Calculated properties

When Fm-3m SrF2(111) contacted by Im-3m Ta(111) is calculated with r²SCAN+rVV10 with HSE06 band edges (remark: this method failed a lab check: a barrier's change between two metals on one substrate), the n-SBH is 1.78 eV and the p-SBH is 7.30 eV. When F-43m InP(110) contacted by Fm-3m Al(110) is calculated with r²SCAN+rVV10 with HSE06 band edges (remark: this method failed a lab check: a barrier's change between two metals on one substrate), the n-SBH is 0.304 eV and the p-SBH is 1.08 eV. In experiments on Al on InP, the Schottky barrier for electrons is 0.52 eV ((110) face, 300 K, n-type, chemically etched surface, C-V) and the Schottky barrier for holes is 1.12 eV ((100) face, 300 K, p-type, chemically etched surface, C-V). We ran r²SCAN+rVV10 with HSE06 band edges on Pm-3n Nb3Te(100) on Pnma Sr2Sn(100) (remark: this method failed a lab check: a barrier's change between two metals on one substrate) and found that its n-SBH is 0.357 eV and its p-SBH is 0.171 eV. When Pm-3m BaZrO3(100) contacted by Pm-3m LaCd(100) is calculated with r²SCAN+rVV10 with HSE06 band edges (remark: this method failed a lab check: a barrier's change between two metals on one substrate), the n-SBH is 0.280 eV and the p-SBH is 4.40 eV. We ran r²SCAN+rVV10 with HSE06 band edges on P31c Si3N4(10-10) contacted by Fm-3m Ca(110) (remark: this method failed a lab check: a barrier's change between two metals on one substrate) and found that its n-SBH is 2.94 eV and its p-SBH is 3.20 eV. We ran r²SCAN+rVV10 with HSE06 band edges on P63mc CdS(11-20) contacted by Fm-3m CoSi2(111) (remark: this method failed a lab check: a barrier's change between two metals on one substrate) and found that its n-SBH is 0.242 eV and its p-SBH is 1.95 eV. When Fm-3m Au(111) on R3m InSe(0001) is calculated with r²SCAN+rVV10 with HSE06 band edges (remark: this method failed a lab check: a barrier's change between two metals on one substrate), the n-SBH is -0.0262 eV and the p-SBH is 1.15 eV. We ran r²SCAN+rVV10 with HSE06 band edges on Pna21 BeSiN2(010) contacted by Pm-3m TiRu(100) (remark: this method failed a lab check: a barrier's change between two metals on one substrate) and found that its n-SBH is 2.65 eV and its p-SBH is 3.85 eV. We ran r²SCAN with HSE06 band edges on the ZrN/BeTe(110) contact (remark: this method failed a lab check: a barrier's change between two contacts on one III–V crystal; this method failed a lab check: a barrier's change between two nitrides or other such compounds on Si or Ge) and found that its n-SBH is 1.46 eV and its p-SBH is 0.951 eV. When the Rh(001)/spinel-type MgGa2O4(001) interface is calculated with r²SCAN+rVV10 with HSE06 band edges, the n-SBH is 2.05 eV. When P-6m2 TaN(10-10) on Fd-3m ZnAl2O4(100) is calculated with r²SCAN+rVV10 with HSE06 band edges (remark: this method failed a lab check: a barrier's change between two metals on one substrate), the n-SBH is 0.912 eV and the p-SBH is 5.13 eV. We ran r²SCAN with HSE06 band edges on Zr on SiGe(110) and found that its n-SBH is 0.667 eV and its p-SBH is 0.367 eV. When Fm-3m LaP(100) contacted by P63/mmc Co(0001) is calculated with r²SCAN+rVV10 with HSE06 band edges (remark: this method failed a lab check: a barrier's change between two metals on one substrate), the n-SBH is -0.405 eV and the p-SBH is 0.479 eV. When the Pd(111)/Hf-terminated orthorhombic perovskite-type SrHfO3(010) interface is calculated with r²SCAN+rVV10 with HSE06 band edges, the n-SBH is 3.12 eV. We ran r²SCAN+rVV10 with HSE06 band edges on Pnma ScAlO3(110) contacted by P63/mmc Ti(0001) (remark: this method failed a lab check: a barrier's change between two metals on one substrate) and found that its n-SBH is 2.18 eV and its p-SBH is 4.35 eV. When Fd-3m C(111) contacted by R-3m Sb(0001) is calculated with r²SCAN+rVV10 with HSE06 band edges (remark: this method failed a lab check: a barrier's change between two metals on one substrate), the n-SBH is 4.37 eV and the p-SBH is 0.932 eV.